silver subfluoride (Ag<sub>2</sub>F) (P-3m1), silver-site sodium, 25% Na
functional: DFT-PBE
density of states within about 0.4 eV of the Fermi energy: 0.123 states/eV per atom

cubic double perovskite Sr<sub>2</sub>CrReO<sub>6</sub>
functional: DFT-PBE
remark: doubtful
density of states within about 0.4 eV of the Fermi energy: 0.233 states/eV per atom
DOS spin polarization near E<sub>F</sub>: -86.26 %
max. atomic spin moment m<sub>s</sub>: 2.002 Bohr magnetons

HfZrC2 (R-3m), neutral Hf vacancy, 32-atom cell
functional: DFT-PBE
density of states within about 0.4 eV of the Fermi energy: 0.292 states/eV per atom

CsCl-type TiFe
functional: DFT-PBE
density of states within about 0.4 eV of the Fermi energy: 0.405 states/eV per atom

intermetallic BaFe<sub>2</sub>Al<sub>9</sub> (P6/mmm)
functional: MS2
remark: doubtful
density of states within about 0.4 eV of the Fermi energy: 0.500 states/eV per atom

ZrTi2N3 (P-3m1), neutral Zr-on-Ti antisite, 24-atom cell
functional: PBE+rVV10L
density of states within about 0.4 eV of the Fermi energy: 0.375 states/eV per atom

ordered W<sub>0.5</sub>Mo<sub>0.5</sub>Al<sub>5</sub> (P312)
functional: DFT (LDA)
density of states within about 0.4 eV of the Fermi energy: 0.196 states/eV per atom

tantalum tungsten molybdenum sulfide TaW<sub>2</sub>MoS<sub>8</sub> (Pmm2), sulfur-site chlorine (next to 2 Ta and 1 W), 1 in 16
functional: r2SCAN+D3(BJ)-ATM
density of states within about 0.4 eV of the Fermi energy: 0.124 states/eV per atom

W3Ge2Si4 (I4/mmm), Al substituting for Ge, 25% Al
functional: DFT-PBE
remark: doubtful
density of states within about 0.4 eV of the Fermi energy: 0.224 states/eV per atom

Ga<sub>3</sub>BP<sub>3</sub>Sb (Pmm2)
functional: DFT (LDA)
density of states within about 0.4 eV of the Fermi energy: 0.077 states/eV per atom

Li (Im-3m), neutral H interstitial, 54-atom cell
functional: DFT (r2SCAN)
density of states within about 0.4 eV of the Fermi energy: 0.427 states/eV per atom

PbSi<sub>5</sub>Ge<sub>6</sub> (P3m1), silicon-site gallium (site 3 of 5), 20% Ga
functional: DFT (r2SCAN)
density of states within about 0.4 eV of the Fermi energy: 0.145 states/eV per atom

CsTaTe3 (P63/mmc), Tl substituting for Cs, 1 in 6
functional: DFT-PBE
remark: doubtful: the cells may differ in a second way, such as a distortion that only some of them made, so their differences needn't come from the stated change
density of states within about 0.4 eV of the Fermi energy: 0.394 states/eV per atom

yttrium niobium selenide YNbSe<sub>4</sub> (P-6m2), neutral selenium vacancy defect (next to 3 Nb), 24-atom cell
functional: PBE+D3(BJ)
remark: doubtful
density of states within about 0.4 eV of the Fermi energy: 0.645 states/eV per atom

rock-salt HfN (Fm-3m)
functional: LDA (VWN)
density of states within about 0.4 eV of the Fermi energy: 0.308 states/eV per atom

vanadium cobalt nickel silicide VCoNiSi<sub>3</sub> (R3m)
functional: DFT-PBEsol
density of states within about 0.4 eV of the Fermi energy: 0.544 states/eV per atom